Calculated properties

With revTPSS, we obtain for ordered MoS₀.₅TeSe₀.₅ in #6 (remark: doubtful: it includes the strain energy of another functional's geometry) a formation energy referenced to the Pm phases of Mo₂STe₃ and Mo₂SSe₃ of -39.19 meV atom⁻¹.